{"compound": "In₂S₄Te", "space_group": "I4/m, no. 87", "method": "r2SCAN+rVV10", "G-modulus [GPa]": 18, "Young's modulus E [GPa]": 45}
{"compound": "P₂Ru₂Tl", "space_group": "I4/mmm, no. 139", "method": "r2SCAN meta-GGA", "G-modulus [GPa]": 23, "Young's modulus E [GPa]": 61}
{"compound": "Al₅BaCu₆", "space_group": "I4̄2d, no. 122", "method": "r2SCAN meta-GGA", "G-modulus [GPa]": 69, "Young's modulus E [GPa]": 168}
{"compound": "IrO₄Ti", "space_group": "Cmmm, no. 65", "method": "r2SCAN meta-GGA", "G-modulus [GPa]": 105, "Young's modulus E [GPa]": 279}
{"compound": "As₅Fe₄Se₃", "space_group": "P1, no. 1", "method": "r2SCAN meta-GGA", "G-modulus [GPa]": 96, "Young's modulus E [GPa]": 227}
{"compound": "KNiV3O9", "space_group": "P-6c2", "method": "DFT (PBEsol)", "G-modulus [GPa]": 15, "Young's modulus E [GPa]": 39}
{"compound": "AlAuLi₂", "space_group": "F4̄3m, no. 216", "method": "r2SCAN meta-GGA", "G-modulus [GPa]": 37, "Young's modulus E [GPa]": 95}
{"compound": "GeNa₂O₂₄P₆Sb₂Sr", "space_group": "C2/c, no. 15", "method": "r2SCAN meta-GGA", "G-modulus [GPa]": 39, "Young's modulus E [GPa]": 96}
{"compound": "BrCsI₅RbSn₂", "space_group": "Pmc2₁, no. 26", "method": "r2SCAN+rVV10", "G-modulus [GPa]": 7, "Young's modulus E [GPa]": 18}
{"compound": "monoclinic Bi₄O₁₂Ti₃", "method": "r2SCAN meta-GGA", "G-modulus [GPa]": 53, "Young's modulus E [GPa]": 132}
{"compound": "alpha-LaS₂", "space_group": "P2₁/c, no. 14", "method": "r2SCAN+rVV10", "G-modulus [GPa]": 41, "Young's modulus E [GPa]": 105}
{"compound": "CrVO4-type InO₄P", "space_group": "Cmcm, no. 63", "method": "r2SCAN meta-GGA", "G-modulus [GPa]": 58, "Young's modulus E [GPa]": 146}
{"compound": "CdHgSSe", "space_group": "R3m, no. 160", "method": "r2SCAN+rVV10", "G-modulus [GPa]": 14, "Young's modulus E [GPa]": 39}
{"compound": "KSc₂₁Te₃₂", "space_group": "P2/m, no. 10", "method": "r2SCAN+rVV10", "G-modulus [GPa]": 26, "Young's modulus E [GPa]": 64}
{"compound": "Cl₂InTl", "space_group": "Fm3̄m, no. 225", "method": "r2SCAN+rVV10", "G-modulus [GPa]": 11, "Young's modulus E [GPa]": 30}
{"compound": "AlNiPt", "space_group": "P6̄2m, no. 189", "method": "r2SCAN meta-GGA", "G-modulus [GPa]": 80, "Young's modulus E [GPa]": 212}